When NiCl adsorbed on Ni-terminated δ-Ni$_{2}$Si(100) (axes b < a < c) precovered with 5.7 I per nm² (1.05 nm² cell) is calculated with optB88-vdW//rev-vdW-DF2 (remark: the same calculation in rev-vdW-DF2 missed its lab check on clean surfaces), the formation energy (against Ni(s), HCl(g) and H2(g)) is -1.45 eV and the change in adsorption energy from the clean surface (positive if weaker) is -0.12 eV.

When the removal of SiH$_{3}$ from gaseous Nb(SiH$_{3}$)F$_{4}$ to leave NbF$_{4}$ is calculated with CCSD(T)//ωB97X-D3(BJ) (remark: not checked against measurements), the bond dissociation energy at 0 K is 1.82 eV.

When the gas-phase reaction W(C$_{2}$H$_{4}$)(CO)$_{5}$⁻ (weakly bound complex) → W(C$_{2}$H$_{4}$)(CO)$_{4}$⁻ + CO is calculated with ωB97M-V//ωB97X-D3(BJ) (remark: not checked against measurements), the dissociation energy at 0 K is 0.55 eV.

When an O atom (bonded to 3 Ga; 2.75 Å from the defect) at an O vacancy (charge +2; the missing O was bonded to 3 Ga; nearest metals Ga at 1.8 Å, Ga at 2.1 Å, Ga at 2.4 Å, Ga at 2.8 Å and Ga at 3.3 Å) in Ga$_{2}$O$_{3}$ (amorphous) is calculated with LAK on r2SCAN geometries (remark: such values missed their lab check; a learned potential made the glass; the structure isn't a minimum in HSE06; includes a lasting rearrangement of the glass), the quadrupole coupling C_Q of ¹⁷O is 5.31 MHz.

When H_i near the interfaces of the ZrO$_{2}$/SiO$_{2}$/Si(001) stack (2.4 Å into the amorphous ZrO2 from interface 2, the first interface of SiO2 with ZrO2, bonded to 1 O at charge +1, bonded to 2 Zr at charge -1) is calculated with HSE06 (remark: one site in one model; one charge is only metastable; the H stays a proton, with its electrons on the stack's own atoms; not converged with the cell's size; this method missed its lab check; includes rebonding), the mass-weighted displacement ΔQ between the charge states (+1/0) is 7.5 amu^½ Å.

We ran LAK on r2SCAN geometries on a Ga atom (bonded to 5 O; 2.39 Å from the defect) at an O vacancy holding two H (charge +2; as one H on metal and a hydroxyl; the missing O was bonded to 2 In and 1 Ga; nearest metals Ga at 1.9 Å, In at 2.7 Å, Ga at 3.0 Å, Ga at 3.2 Å and In at 3.4 Å) in amorphous In-Ga oxide (In:Ga = 1:2) (remark: such values missed their lab check; a learned potential made the glass) and found that its quadrupole coupling C_Q of ⁷¹Ga is 20.4 MHz.

When a Be substitutional on B next to a B vacancy defect (BeB–VB) in cubic boron arsenide (in its lowest form at each charge) is calculated with r²SCAN (remark: the spin is unsure; the pair may not be bound; not checked against measurements), the lowest principal value of the elastic dipole (positive if it expands the crystal) (charge -2, Fermi level at the valence band top) is -14.5 eV, the middle principal value of the elastic dipole (positive if it expands the crystal) (charge -2, Fermi level at the valence band top) is 10.2 eV and the highest principal value of the elastic dipole (positive if it expands the crystal) (charge -2, Fermi level at the valence band top) is 10.7 eV.

We ran r²SCAN on a Cd substitutional on In (CdIn) in bixbyite indium oxide (on the In site with 6 O neighbours at a mean 2.19 Å, net spin 1 μB at charge 0 and 0 μB at charge -1) (remark: the host also self-traps holes; such energies were too low in their lab check) and found that its vertical photoionization energy (hole release from charge 0) is 1.09 eV.

When the bond-breaking step CH$_{3}$OH* → CH$_{2}$OH* + H* on chlorine-precovered rhodium (211), 5.6 Cl nm⁻² (1.07 nm² cell) is calculated with optB88-vdW//rev-vdW-DF2 (remark: the same calculation in rev-vdW-DF2 missed its lab check on clean surfaces' barriers; the barrier may be too high, as the path starts above the reactants' lowest state; any barrier to entering the layer is left out), the energy of the transition state relative to the gas-phase reactant is 0.07 eV.

When Cr at the Cu/TiN coincidence phase boundary with (111) planes facing each other and Ti-terminated TiN (one solute atom per 0.66 nm², matched at 4:3 surface cells, rotated by 30°, TiN strained by -2.4% and -2.4%) is calculated with RPBE (remark: not checked against measurements; an idealized interface, with no sites tried inside the TiN), the segregation energy from a substitutional site in bulk Cu (negative if bound) (most stable site) is -0.11 eV.

When a Cr substitutional on Ti (CrTi) in rutile (titanium dioxide) (charge +1, spin 1/2, about C1 symmetry, nucleus: Ti with 6 O at 1.92 to 2.00 Å, 2.96 Å from the atom with the most spin) is calculated with PBEsol on HSE06 geometries (remark: not checked against measurements), the quadrupole coupling eQVzz/h of ⁴⁷Ti is -20.8 MHz.

When AlCl3* → AlCl2* + Cl* on the Al-terminated RuAl(100) surface with 1.9 PF3/nm² preadsorbed (supercell area of 1.07 nm²) is calculated with RPBE//rev-vdW-DF2, the activation barrier from the adsorbed reactant is 0.44 eV and the energy of the transition state relative to the gas-phase reactant is -0.96 eV.

When a Mn substitutional on Ga next to a Zn substitutional on Ga (MnGa–ZnGa) in gallium nitride (charge 0, spin 3/2, about Cs symmetry, nucleus: N with 1 Mn at 1.81 Å, 2 Ga at 1.97 Å and 1 Zn at 2.13 Å, 1.81 Å from the atom with the most spin) is calculated with HSE06, the net p spin on the atom (in its PAW sphere) is -0.106 electrons.

When an N atom (in NH2; bonded to 2 H, and to Ga of the surface) of the adsorbed product of the step NH3 → NH2* + H* (NH3 dissociates at a bond to H) on bare GaAs (110) substrate (coverage 0.74 per nm²) is calculated with r2SCAN ΔSCF on r2SCAN+rVV10 geometries (remark: its lab check passed, but had no case like this; the product may have lower forms), the core-level N 1s binding energy (from the vacuum level of the adsorbate-free surface, calibrated to one measured line) is 401.86 eV.

We ran DLPNO-CCSD(T)/CBS//B3LYP-D4 plus ωB97M-V/SMD solvation on the SiF$_{3}$–SbH$_{2}$ cluster model of Sb-doped silicon with its Si–Sb bond cleaved by OH⁻ in aqueous solution (3 further explicit waters, etchant at 1 mol/L, associative path) (remark: this method missed its lab check) and found that its Gibbs energy of the product complex relative to the separated reactants (25 °C) is -145.7 kJ/mol.

We ran HSE06 on a substitutional Bi atom next to a substitutional Se atom (BiSi–SeSi) in silicon (charge 0, spin 1/2, about C3v symmetry, nucleus: Se with 3 Si at 2.42 to 2.44 Å and 1 Bi at 3.16 Å, part of the defect, 2.42 Å from the atom with the most spin) (remark: probably depends on the cell's size) and found that its net spin on the atom (in its Voronoi cell) is 0.032 electrons, its net s spin on the atom (in its PAW sphere) is 0.026 electrons, its net p spin on the atom (in its PAW sphere) is -0.004 electrons and its net d spin on the atom (in its PAW sphere) is 0.003 electrons.

We ran HSE06 on polar orthorhombic (Pca21) HfO2 with Sr on 3.12% of the cation sites and W on 3.12% of the cation sites (stress-free, one quasi-random Hf30SrWO64 cell, single domain, axis 1 the long one and 3 along the polarization as counted from fluorite) (remark: not checked against measurements) and found that its piezoelectric constant e33 is -1.52 C/m², its piezoelectric constant e31 is -2.66 C/m², its piezoelectric constant e32 is -1.59 C/m², its piezoelectric constant e15 is -0.41 C/m² and its piezoelectric constant e24 is 0.54 C/m².

When an O atom (bonded to 1 In and 2 Ga at 1.86 to 2.09 Å) in amorphous mixed oxide of indium, gallium and zinc in the atomic proportions 3:2:1 (defect-free, quenched sample 5) is calculated with r²SCAN (remark: such values missed their lab check; a learned potential made the glass), the quadrupole coupling C_Q of ¹⁷O is 4.81 MHz and the field-gradient asymmetry η is 0.58.

We ran binary-encounter-Bethe (BEB) theory on Hartree-Fock orbitals with an ωB97M-V threshold on gaseous Zn(CH2SiMe3)Cl (name: chloro(trimethylsilylmethyl)zinc) (remark: this method missed its lab check) and found that its peak total electron-impact ionization cross section is 20.0 Å².

We ran r²SCAN on an O atom (bonded to 3 Ga; 3.65 Å from the defect) at interstitial H (charge +1; as a hydroxyl; nearest metals Ga at 2.4 Å, Ga at 2.5 Å, In at 2.5 Å, Ga at 2.7 Å and Ga at 3.3 Å) in amorphous In-Ga-O with In:Ga = 1:5 (remark: not checked against measurements; a learned potential made the glass; without the cell's charged background, about 0.2 eV higher per unit of positive charge; with the core hole its sign may differ) and found that its initial-state O 1s binding-energy shift (relative to its element's mean in the defect-free film) is 0.33 eV and its initial-state O 1s binding-energy shift (relative to the same atom without the defect) is 0.00 eV.

When the reactant complex of the gas-phase ligand exchange Ir(cod)Cp + AlCl3 → Ir(cod)Cl + AlCpCl2 (singlet; cod: 1,5-cyclooctadiene) is calculated with ωB97M-V//ωB97X-D3(BJ) (remark: not checked against measurements), the enthalpy at 298 K relative to the separated reactants is -68.6 kJ/mol.

When O_i near the a-Al$_{2}$O$_{3}$/a-In$_{3}$GaZn$_{2}$O$_{8}$ interface (1.5 Å into the amorphous Al2O3 from interface 2, bonded to 2 O at charge +2, bonded to 2 Al + 1 Ga at charge -2, Fermi level at the VBM of amorphous In3GaZn2O8, against O2 molecules) is calculated with HISS (remark: one site in one model; not checked against measurements), the formation energy (charge 0) is 0.93 eV.

We ran HSE06 on r2SCAN geometries on a Ga atom (bonded to 4 O; to 5 O without the defect; 2.43 Å from the defect) at an O vacancy (charge 0; the missing O was bonded to 2 Ga and 1 Zn; nearest metals Ga at 1.3 Å, Zn at 1.8 Å, Ga at 2.4 Å, Ga at 2.9 Å and Zn at 3.5 Å) in amorphous Ga-Zn-O with Ga:Zn = 5:1 (remark: such values missed their lab check; a learned potential made the glass; the sign means little, as η is near 1) and found that its quadrupole coupling C_Q of ⁷¹Ga is -17.3 MHz.

When Mo(NH$_{3}$)I$_{3}$* rearrangement to Mo(NH$_{2}$)(HI)I$_{2}$* over Mo/N-terminated β-Mo$_{2}$N(001) is calculated with optB88-vdW//rev-vdW-DF2 (remark: this method puts whole depositions too far uphill; close to its periodic image, so may depend on the cell's size), the reaction energy (each species adsorbed separately) is 0.88 eV.

We ran DD-r2SCAN on C on N's site next to Ca on Al's site in wurtzite AlN (space group P63mc) (in its lowest form at each charge) (remark: the pair may not be bound; not checked against measurements) and found that its relaxation volume (charge -2, Fermi level at the valence band top) is 17.1 Å³, its relaxation volume (charge -2, Fermi level at the conduction band bottom) is 3.1 Å³, its slope of the formation energy with tensile biaxial strain in the (001) plane (charge -2, Fermi level at the valence band top) is -709 meV/% and its slope of the formation energy with tensile strain under uniaxial stress along [100] (charge -2, Fermi level at the valence band top) is -252 meV/%.

When vanadium (V, which isn't a vacancy) on B's site in BN (space group F-43m) (charge +1, spin 1/2, about D2d symmetry, nucleus: B with 4 N at 1.54 to 1.57 Å, 2.62 Å from the atom with the most spin, mean of 4 alike) is calculated with HSE06 (remark: in a test radical the isotropic part was over 25% off the all-electron value), the isotropic ¹¹B hyperfine coupling a is -0.07 MHz and the axial ¹¹B hyperfine coupling b (A∥ = a + 2b) is 1.30 MHz.

When zinc blende AlN with Sr on 4.17% of the cation sites and Ti on 4.17% of the cation sites (stress-free, one quasi-random Al44Sr2Ti2N48 cell) is calculated with HSE06 on r2SCAN+rVV10 geometries (remark: this method missed its lab check), the calculated band gap (counting any defect levels) is 2.8 eV.

We ran HSE06 on r2SCAN geometries on an In atom (bonded to 5 O; 3.93 Å from the defect) at an O vacancy with one H 3.2 Å away (charge -1; as H on metal; the missing O was bonded to 3 In and 1 Ga; the metals nearest to the vacant site are Zn at 1.4 Å, In at 1.8 Å, In at 2.3 Å, Ga at 3.0 Å and Ga at 3.5 Å) in InGaZnO$_{4}$ (amorphous, low density, 5.53 g/cm³) (remark: such values missed their lab check, which had only other elements; a learned potential made the glass; metals trap two of the electrons, and in HSE06 such forms are almost never as stable as charge +1; includes a lasting rearrangement of the glass) and found that its quadrupole coupling C_Q of ¹¹⁵In is 148 MHz.

When CCHCO adsorbed on Ir(100) is calculated with rev-vdW-DF2, the net Bader charge on the adsorbate is -0.47 e, the work function change on adsorption (one adsorbate per 1.19 nm²) is 0.00 eV and the highest harmonic wavenumber of the adsorbate is 3008 cm-1.

We ran ωB97M-V/SMD//B3LYP-D4 on the aqueous cleavage of the Si-O bond of SiF2-O in the ring SiF2O(SiH2O) (a cluster model of strained SiO2) by HF with H3O⁺ (3 further explicit waters, etchant at 1 mol/L, its parts already together, associative path) (remark: this method missed its lab check; in ωB97M-V/SMD it lies below a neighboring minimum, so is no barrier from that side) and found that its Gibbs energy of the first transition state relative to the separated reactants (Si-F forms and H transfer, 25 °C) is 32.5 kJ/mol and its Gibbs energy of the second transition state relative to the separated reactants (Si-O breaks and H transfer, 25 °C) is -41.2 kJ/mol.

When a freestanding (101)-oriented tetragonal Hf$_{0.5}$Zr$_{0.5}$O$_{2}$ (P42/nmc) thin film with a thickness of 6 cation layers (indexed on a 3.6 × 3.6 × 5.2 Å cell, Hf and Zr in alternate planes, bare, doped with 1 Ce for Hf per 45 Å² cell, dopants in the outermost cation layer) is calculated with r2SCAN+rVV10 (remark: not checked against measurements), the mean change on doping in the bond vectors of cation layer 1 (counted from the face near the dopants) is 0.19 Å, the mean change on doping in the bond vectors of cation layer 2 (counted from the face near the dopants) is 0.04 Å, the mean change on doping in the bond vectors of cation layer 3 (counted from the face near the dopants) is 0.01 Å, the mean change on doping in the bond vectors of cation layer 4 (counted from the face near the dopants) is 0.00 Å, the mean change on doping in the bond vectors of cation layer 5 (counted from the face near the dopants) is 0.00 Å and the mean change on doping in the bond vectors of cation layer 6 (counted from the face near the dopants) is 0.01 Å.

When the Be–vacancy pair (BeC–VC) in carbon (space group Fd$\bar{3}$m, No. 227) (charge -1, spin 1/2, about Cs symmetry) is calculated with PBEsol on HSE06 geometries, the net spin on all the Be atoms is 0.01 electrons and the net spin on all the C atoms is 0.99 electrons.